DFT results

Calculations on Bi₃NbO₇ (bismuth niobium oxide) in No. 20 with GW (G0W0 from r2SCAN) yield a calculated smallest direct gap of 3.037 eV. With B1WC, we obtain for MgS₃TeZn₃ in No. 156 a calculated smallest direct gap of 1.264 eV. Calculations on Ba₂Hf₂ZrO₈ (barium hafnium zirconium oxide) in No. 12 with GW (G0W0 from r2SCAN) yield a calculated smallest direct gap of 6.031 eV. Calculations on Al₂Rb₂SSe₃ in No. 6 with TPSSh yield a calculated smallest direct gap of 3.999 eV and a median energy of the optical transitions of 7.503 eV. Calculations on Se₂Si in No. 72 (+1.5% uniaxial deformation along [100], cell otherwise fixed) with SCAN0 yield a calculated smallest direct gap of 4.039 eV. With HSE06, we obtain for AsGa₅P₂Sb₂ in No. 119 (under biaxial strain of -1% in the (001) plane) a calculated smallest direct gap of 1.067 eV. With PBEsol, we obtain for wurtzite-kesterite Cu₂S₄SiZn (-0.5% axial strain in the [100] direction) a calculated smallest direct gap of 1.708 eV. In experiments on unstrained Cu2S4SiZn (wurtz-stannite, Pmn21), the smallest direct gap is 3.32 eV (300 K). Calculations on Cd₃HgS₄ (cadmium mercury sulfide) in No. 38 (under biaxial strain of +1.5% in the (010) plane) with mBJ yield a calculated smallest direct gap of 1.991 eV. With HSE06, we obtain for Cs2SeO3 in P321 a calculated smallest direct gap of 5.607 eV. With HSE06, we obtain for thortveitite-type In2Ge2O7 in C2/m (-2.4% biaxial strain in the (100) plane) a calculated smallest direct gap of 4.019 eV, an energy relative to the unstrained cell of 10.00 meV/atom and a mean in-plane stress, positive in tension of -4.936 GPa. In the lab, unstrained In2Ge2O7 (C2/m) shows a band gap of 4.43 eV. Calculations on As₄LaSc₃Se₄ in No. 6 (keeping the LaSc₃As₄Te₄ lattice) with HSE06 yield a calculated smallest direct gap of 0.687 eV. With r²SCAN, we obtain for As₃Ge₂Mg₂P in No. 5 a calculated smallest direct gap of 1.443 eV.